DFT results

| compound | symmetry | case | method | remark | result | experiment |
|---|---|---|---|---|---|---|
| Ni6As2P | P-6 | under biaxial strain of +2.25% in the (0001) plane | DFT (PBEsol) | - | calculated band gap E_g 0.0 eV | - |
| K2LiSbI6 | Fm-3m | - | DFT (PBEsol) | - | formation energy from the elements -1.1 eV atom⁻¹ | - |
| Cs2NaBiI6 | I4/mmm | - | PET-OMat-S (machine-learned potential) | - | cell volume per atom 49 Å³ per atom | - |
| Al6TaTi | C2/m | - | optB88-vdW | - | DOS near E_F (about ±0.2 eV) 0.314 states/eV per atom | - |
| zinc-blende cadmium telluride | - | - | GW (G0W0 from PBE) | - | calculated minimum direct energy gap 1.429 eV | band gap 1.5 eV (sphalerite, at Γ) |
| Pb2HfBa3O9 | P4/mmm | - | MACE-MPA-0 (machine-learned potential) | - | cell volume per atom 16 Å³ per atom | - |
| WSnO5 | Pmn21 | under biaxial strain of -2% in the (001) plane | DFT (PBE) | - | m_h* (harmonic average over directions) 2.143 m0; E_strained − E_unstrained 10.68 meV per atom; average in-plane stress (tensile positive) -5.721 GPa | - |
| NbTi2N3 | Immm | under biaxial strain of +1% in the (100) plane | PET-MAD-S 1.6 (machine-learned potential) | - | cell volume per atom 10 Å³ per atom | - |
| Re3B | Cmcm | at p = 20 GPa | LDA (VWN) | - | calculated band gap E_g 0.0 eV | Re3B (Cmcm) at ambient pressure: band gap 0 eV (a metal, no gap) |
| AgBa2Sb | Fm-3m | under biaxial strain of +1% in the (110) plane | r2SCAN meta-GGA | - | E_strained − E_unstrained 1.218 meV per atom; average in-plane stress (tensile positive) 0.583 GPa | - |
| C15 Ni2Sc | - | - | DFT (PBEsol) | - | lowest optical phonon frequency at Γ (imaginary shown as negative) 112.4 cm⁻¹ | - |
| GeSi6C6Sn | R3m | -2% uniaxial strain along [11-20] | DFT (PBE) | - | DOS near E_F (about ±0.4 eV) 0.133 states/eV per atom; E_strained − E_unstrained 4.502 meV per atom; uniaxial normal stress (compression negative) -5.909 GPa | - |
| TiBiO3 | Pm-3m | - | PBEsol+U | - | calculated band gap E_g 0.0 eV | - |
| AsSbI6 | - | sheet | HSE06 hybrid DFT | - | calculated minimum direct energy gap 2.806 eV | - |
| Co6TiGe6 | P6/mmm | - | DFT (PBEsol) | - | lattice constant a 4.961 Å; c-axis lattice parameter 7.643 Å; mass per unit volume 8.534 g cm⁻³; mean nearest-neighbour distance 2.421 Å; shortest Ti–neighbor distance in the first coordination shell 2.550 Å; longest Ti bond length in the first coordination shell 3.125 Å | - |
| L12 Pt3Pd | - | - | EAM (force field) | - | aggregate compressional wave velocity V_P 4.378 km/s; transverse sound velocity v_t of the polycrystalline aggregate 1.824 km/s; elastic Debye temperature θ_D 249.7 K | - |
| NaCl-type sodium hydride | - | -2.25% equibiaxial strain in (001), other strain components zero | PET-OMAD-S (machine-learned potential) | - | E_strained − E_unstrained 2.399 meV per atom; average in-plane stress (tensile positive) -1.298 GPa | - |
| SnPb4S5 | I4/mmm | - | DFT (PBEsol) | - | formation energy from the elements -0.5 eV atom⁻¹ | - |
| Si2CGe | P3m1 | - | DFT (PBEsol) | - | cell volume per atom 15 Å³ per atom | - |
| ordered Sn0.2Si0.8C | R3m | under biaxial strain of -1.5% in the (0001) plane | GFN1-xTB (tight binding) | - | cell volume per atom 11 Å³ per atom | - |
| MgO | Fm-3m | - | rev-vdW-DF2 | - | formation energy from the elements -3.0 eV atom⁻¹ | formation enthalpy -601.6 kJ/mol (298 K, microcrystal) |
| 4H-germanium | - | initialized in the P63/mmc phase | Tersoff (force field) | - | C44 53.63 GPa; ν_H 0.195; theoretical Vickers hardness (H_v, empirical model) 8.769 GPa; aggregate compressional wave velocity V_P 5.362 km/s; transverse sound velocity v_t of the polycrystalline aggregate 3.301 km/s; elastic Debye temperature θ_D 383.4 K | Ge (Fd-3m): Poisson's ratio 0.28, longitudinal speed of sound 5.41 km/s, transverse speed of sound 3.1 km/s (293 K), Debye temperature 366 K; Ge (diamond, Fd-3m): Knoop hardness 800 kgf/mm² (298 K) |
| cubic perovskite cadmium zirconate | - | - | DFT (PBEsol) | - | formation energy from the elements -2.2 eV atom⁻¹ | - |
| ordered Si0.125Ge0.875 | Cm | under biaxial strain of +1% in the (010) plane | r2SCAN meta-GGA | doubtful: the gap is so narrow that the bands may be crossed or inverted | calculated minimum direct energy gap 0.131 eV | - |
| Co2GeS2Se | P21 | - | DFT (PBEsol) | - | shortest Se–neighbor distance in the first coordination shell 2.319 Å; longest Se bond length in the first coordination shell 2.387 Å | - |
| Ga4TeSeS2 | Ama2 | - | AM05 | doubtful: it includes the strain energy of another functional's geometry | ΔE vs. Fmm2 order -2.089 meV per atom | - |
| Ga2In2MnLu | Cmcm | - | DFT (PBE) | - | cell volume per atom 21 Å³ per atom | - |
| V2Hf2Si3Ge | Pm | keeping the Ti2V2Si3Ge lattice | DFT (PBE) | - | calculated band gap E_g 0.0 eV | - |
| rock-salt SrS | Fm-3m | +3% uniaxial strain along [001] | HSE03 | - | calculated minimum direct energy gap 3.755 eV | unstrained SrS (NaCl structure, Fm-3m): smallest direct gap 4.83 eV (2 K, at X) |
| InMn2BiO6 | R3 | - | DFT (PBE) | - | magnetic moment per atom 0.8 μ_B/atom | - |
| Ni4CoSi10 | C2/m | under biaxial strain of +1% in the (001) plane | r2SCAN meta-GGA | - | DOS near E_F (about ±0.4 eV) 0.190 states/eV per atom | - |
| ZrGeO4 | P21 | - | rigid-ion Morse (force field) | doubtful: it relaxed to a cell whose proportions differ from the given one's by over 8% | Hill-averaged shear modulus G_H 121.5 GPa; modulus of elasticity (Hill average) 314.9 GPa; ν_H 0.297; aggregate compressional wave velocity V_P 8.552 km/s; transverse sound velocity v_t of the polycrystalline aggregate 4.598 km/s; elastic Debye temperature θ_D 687.7 K | - |